Calculated properties

Task: estimate the BEEF-vdW on rescaled rev-vdW-DF2 geometries result for oxygen ingress at the Si/Ti-terminated (0001) face of Ti$_5$Si$_3$ (oxygen coverage 2.1 nm⁻², from the most favorable site on the surface to the most favorable one at most 2.15 Å beneath it) (remark: not checked against measurements).
Answer: overall barrier (without zero-point energy) 1.24 eV